{"compound": "Rb2LiTaSe4", "space_group": "Fddd", "method": "r2SCAN+rVV10", "field gradient Vzz (Se) [×10²¹ V/m²]": 2.07, "field gradient's asymmetry (Se)": 0.45}
{"compound": "YAu3", "space_group": "Pm-3n", "method": "r²SCAN", "field gradient Vzz (Y) [×10²¹ V/m²]": 0.00}
{"compound": "Ag2ZnSbS4", "space_group": "I-4", "method": "r²SCAN", "field gradient Vzz (Zn) [×10²¹ V/m²]": -0.03, "field gradient Vzz (Sb) [×10²¹ V/m²]": -1.16, "field gradient's asymmetry (Sb)": 0.00, "quadrupole coupling size (Sb) [MHz]": 15.2, "highest NQR line (Sb) [MHz]": 4.56, "field gradient Vzz (S) [×10²¹ V/m²]": 10.5}
{"compound": "C18H12B2O4", "space_group": "P2_12_12", "method": "r2SCAN+rVV10", "field gradient Vzz (B) [×10²¹ V/m²]": 2.67, "field gradient's asymmetry (B)": 0.85, "quadrupole coupling size (B) [MHz]": 2.62, "highest NQR line (B) [MHz]": 1.46}
{"compound": "ordered Y3BiTe0.5Se1.5", "space_group": "C2/m", "method": "r2SCAN+rVV10", "field gradient Vzz (Bi) [×10²¹ V/m²]": 2.54, "field gradient's asymmetry (Bi)": 0.58, "quadrupole coupling size (Bi) [MHz]": 26.0, "highest NQR line (Bi) [MHz]": 4.20, "field gradient Vzz (Te) [×10²¹ V/m²]": 5.26, "field gradient's asymmetry (Te)": 0.44}
{"compound": "Y2AgGe", "space_group": "Amm2", "method": "r²SCAN", "field gradient Vzz (Ag) [×10²¹ V/m²]": -4.97, "field gradient's asymmetry (Ag)": 0.69, "field gradient Vzz (Ge) [×10²¹ V/m²]": -4.03, "field gradient's asymmetry (Ge)": 0.07, "quadrupole coupling size (Ge) [MHz]": 19.1, "highest NQR line (Ge) [MHz]": 3.19}
{"compound": "Na5CoO2(CO3)", "space_group": "P2", "method": "r2SCAN+U", "field gradient Vzz (Co) [×10²¹ V/m²]": -1.64, "field gradient's asymmetry (Co)": 0.77, "quadrupole coupling size (Co) [MHz]": 16.6, "highest NQR line (Co) [MHz]": 3.33, "field gradient Vzz (C) [×10²¹ V/m²]": 3.23, "field gradient's asymmetry (C)": 0.07}
{"compound": "Pd2Si", "space_group": "R-3m", "method": "r²SCAN", "field gradient Vzz (Si) [×10²¹ V/m²]": 2.93, "field gradient's asymmetry (Si)": 0.00}
{"compound": "Sr2GaCmO5", "space_group": "Fmmm", "method": "r²SCAN", "field gradient Vzz (Ga) [×10²¹ V/m²]": -4.73, "field gradient's asymmetry (Ga)": 0.33, "quadrupole coupling size (Ga) [MHz]": 19.6, "highest NQR line (Ga) [MHz]": 9.96}
{"compound": "Cs2NaMn(CN)6", "space_group": "P21/c", "method": "r²SCAN", "field gradient Vzz (Cs) [×10²¹ V/m²]": -2.71, "field gradient's asymmetry (Cs)": 0.63, "quadrupole coupling size (Cs) [MHz]": 0.224, "highest NQR line (Cs) [MHz]": 0.046, "field gradient Vzz (Na) [×10²¹ V/m²]": -0.30, "field gradient's asymmetry (Na)": 0.59}
{"compound": "LaPd2Cu", "space_group": "R-3m", "method": "r²SCAN", "field gradient Vzz (La) [×10²¹ V/m²]": -11.7, "field gradient's asymmetry (La)": 0.00, "quadrupole coupling size (La) [MHz]": 58.4, "highest NQR line (La) [MHz]": 12.5, "field gradient Vzz (Pd) [×10²¹ V/m²]": 10.3, "field gradient's asymmetry (Pd)": 0.00}
{"compound": "La4Ir2Te", "space_group": "R-3m", "method": "r2SCAN+rVV10", "field gradient Vzz (Te) [×10²¹ V/m²]": 5.82, "field gradient's asymmetry (Te)": 0.00}
{"compound": "C6H15SSb", "space_group": "P31c", "method": "r2SCAN+rVV10", "field gradient Vzz (Sb) [×10²¹ V/m²]": 7.23, "field gradient's asymmetry (Sb)": 0.00, "quadrupole coupling size (Sb) [MHz]": 95.0, "highest NQR line (Sb) [MHz]": 28.5, "field gradient Vzz (S) [×10²¹ V/m²]": 20.3, "field gradient's asymmetry (S)": 0.00}
{"compound": "C9H13ClCuN2O3", "space_group": "P2_1", "method": "r2SCAN+rVV10", "field gradient Vzz (Cu) [×10²¹ V/m²]": -7.54, "field gradient's asymmetry (Cu)": 0.63, "quadrupole coupling size (Cu) [MHz]": 40.1, "highest NQR line (Cu) [MHz]": 21.3, "field gradient Vzz (Cl) [×10²¹ V/m²]": 10.6, "field gradient's asymmetry (Cl)": 0.36}
{"compound": "LaFeP", "space_group": "P4/nmm", "method": "r2SCAN+rVV10", "field gradient Vzz (La) [×10²¹ V/m²]": -7.93, "field gradient's asymmetry (La)": 0.00, "quadrupole coupling size (La) [MHz]": 39.5, "highest NQR line (La) [MHz]": 8.47, "field gradient Vzz (Fe) [×10²¹ V/m²]": -1.93, "field gradient's asymmetry (Fe)": 0.00}
{"compound": "Sr3PbTe4", "space_group": "Pmmm", "method": "r2SCAN+rVV10", "field gradient Vzz (Pb) [×10²¹ V/m²]": 1.03, "field gradient's asymmetry (Pb)": 0.83}